1. clean (100) surface of TiN, reaction MoO2Cl2 → MoO2Cl* + Cl* at a full inhibitor layer of methanesulfonic acid (bound by MeSO3H → CH3SO3* + ½ H2; 5.6 per nm²), 10 Pa gas pressure, 1.78 nm² cell: transition-state theory on rev-vdW-DF2//r2SCAN+rVV10 (remark: not checked against measurements; from a constrained structure, not a true saddle; its electronic state is in doubt; the final products' energy is unknown; with estimated vibrations) log10 of net reaction events per site per second at 250 °C, disregarding competing reactions -48.1, log10 of net reaction events per site per second at 400 °C, disregarding competing reactions -37.8, log10 of net reaction events per site per second at 550 °C, disregarding competing reactions -31.3
2. aminated (001) surface of monoclinic HfO<sub>2</sub> with bridging NH<sub>2</sub> and OH densities of 3.8 and 3.8 nm⁻², respectively, reaction MoCl5 → MoCl4* + Cl*, 10 Pa gas pressure, 1.06 nm² cell: transition-state theory on rev-vdW-DF2//r2SCAN+rVV10 (remark: this method missed its lab check on sticking probabilities; a higher saddle may lie on the way; an unconfirmed saddle; the adsorbed molecule has a nearly broken bond; the saddle may be that of another motion; the slab has a lower form; with estimated vibrations) log10 of the rate constant from the adsorbed state in s⁻¹ at 250 °C 12.1
3. hydroxylated monoclinic ZrO2(-111), with 4.5 bridging OH per nm², reaction [C2H5O]* + MoCl5 → Cl* + [C2H5O]MoCl4 at a full inhibitor layer of ethanol (bound by EtOH + OH* → C2H5O* + H2O; 4.5 per nm²), 1.33 nm² cell: r2SCAN+rVV10 (remark: not checked against measurements; from a constrained structure, not a true saddle; the top may be a constrained point on the way into the layer) TS energy relative to separated reactants -0.57 eV
4. amorphous SiO2 with 4.1 OH per nm², reaction C6H6O3P* + H* → PhPO3H2 at a full inhibitor layer of phenylphosphonic acid (bound by PhPO3H2 + OH* → PC6H6O3* + H2O; 3.4 per nm²), 1.45 nm² cell: ωB97M-V//r2SCAN+rVV10 (remark: r2SCAN+rVV10 missed its lab check on layers' densities and losses; one patch of a glass that a learned potential made; the slab has a lower form) energy of reaction to the adsorbed products 2.17 eV, energy change of reaction, with the gaseous product released from the surface 3.69 eV, E<sub>des</sub> of the gaseous product 1.53 eV
5. bare cubic TaN(100), distorted, reaction Mo(cht)(CO)3 → C10H7MoO3* + H* (by C-H scission, on the surface's metal atoms; Mo(cht)(CO)3 = tricarbonyl(cycloheptatriene)molybdenum), 1.54 nm² cell, gas at 10 Pa: transition-state theory on rev-vdW-DF2//r2SCAN+rVV10 (remark: this method missed its lab check on sticking probabilities; a structure isn't fully relaxed; its electronic state is in doubt; the adsorbed molecule has a nearly broken bond; the ideal slab's distortion is peculiar to this cell) E<sub>a</sub>(from adsorbed state, 250 °C) in the Arrhenius rate law 0.86 eV, log10 of the rate constant from the adsorbed state in s⁻¹ at 250 °C 5.1
6. bare TiN(100) versus amorphous SiO2 with 4.1 OH per nm², initial uptake of Mo(CO)6 with no inhibitor, precursor at 10 Pa: transition-state theory on optB88-vdW//r2SCAN+rVV10 (no better than guessing on published processes) (remark: r2SCAN+rVV10 missed its lab check on sticking probabilities; first steps on ideal surfaces, not a film's selectivity; one patch of a glass that a learned potential made; the slab has a lower form; this approach missed its lab check on selectivity; uptake on TiN(100) may be too high) log₁₀(r(TiN(100))/r(SiO<sub>2</sub>)), T = 150 °C 7.1, log₁₀(r(TiN(100))/r(SiO<sub>2</sub>)), T = 250 °C 6.4
7. Si(100)-(2×1), with one H on each dimer atom, carrying the product of Ru(PhEt)(Et-chd) → Ru(PhEt)* + Et-chd, reaction RuH(PhEt)* + H2 → RuH(H2)* + PhEt, 1.18 nm² supercell: HSE06-D3(BJ)//r2SCAN+rVV10 (remark: not checked against measurements; the precursor's own reaction is doubtful) ΔE<sub>rxn</sub> (separated reactants → separated products) 1.71 eV
8. amorphous Al<sub>2</sub>O<sub>3</sub> film surface with an areal OH density of 7.2/nm², reaction O-H* + WOCl4 → O-WOCl3* + HCl at a full inhibitor layer of (dimethylamino)trimethylsilane (bound by SiMe3(NMe2) + H* → SiC3H9* + C2H7N; 2.7 per nm²), less one molecule per cell,, 10 Pa gas pressure, 1.11 nm² cell: transition-state theory on ωB97M-V//r2SCAN+rVV10 (remark: not checked against measurements; one patch of a glass that a learned potential made; the slab has a lower form; with estimated vibrations) log10 of net reaction events per site per second at 250 °C, disregarding competing reactions 4.1, log10 of net reaction events per site per second at 400 °C, disregarding competing reactions 4.0, log10 of net reaction events per site per second at 550 °C, disregarding competing reactions 3.9
9. amorphous Si3N4 with 4.3 NH2 and 4.3 NH per nm², reaction N-H* + HfCl4 → N-HfCl3* + HCl at a full inhibitor layer of phenol (bound by phenol → C6H5O* + H*; 1.7 per nm²), 1.16 nm² cell, gas at 10 Pa: transition-state theory on optB88-vdW//r2SCAN+rVV10 (remark: not checked against measurements; its edge-sharing tetrahedra may be unusually reactive; one patch of a glass that a learned potential made; the slab has a lower form; with estimated vibrations) log10 of net reaction events per site per second at 150 °C, disregarding competing reactions 4.1, log10 of net reaction events per site per second at 250 °C, disregarding competing reactions 4.1, log10 of net reaction events per site per second at 350 °C, disregarding competing reactions 4.1
10. Si0.5Ge0.5(100)-(2×1), with one Cl on each dimer atom, reaction GeCl4 → GeCl3* + Cl* (opening one of the surface's Si-Ge bonds), 1.22 nm² cell: optB88-vdW//r2SCAN+rVV10 (remark: r2SCAN+rVV10 missed its lab check on barriers; a lower path may exist; one random arrangement of the alloy) activation barrier from the adsorbed state 2.51 eV, TS energy relative to separated reactants 2.10 eV
11. bare Cu(111), SiH3(NSi2H6) adsorbed on a full inhibitor layer of butanethiol (bound by BuSH → C4H9S* + ½ H2; 6.1 per nm²), 1.48 nm² cell, gas at 10 Pa: transition-state theory on r2SCAN+rVV10 (remark: not checked against measurements; with estimated vibrations) log10 of the equilibrium site occupancy (fraction of sites) by the intact molecule at 250 °C, neglecting reactions -10.1
12. bare W(110), reaction WF6 → WF5* + F* at a full inhibitor layer of butanethiol (bound by BuSH → C4H9S* + ½ H2; 6.1 per nm²), 1.48 nm² cell, gas at 10 Pa: transition-state theory on optB88-vdW//r2SCAN+rVV10 (remark: not checked against measurements; from a constrained structure, not a true saddle; its electronic state is in doubt; the adsorbed precursor is ionized, so this holds only at about one per cell; the final products' energy is unknown; the inhibitors move aside, over an unknown barrier; the top may be a constrained point on the way into the layer; with estimated vibrations) log10 of net reaction events per site per second at 250 °C, disregarding competing reactions -22.7, log10 of net reaction events per site per second at 400 °C, disregarding competing reactions -17.6, log10 of net reaction events per site per second at 550 °C, disregarding competing reactions -14.3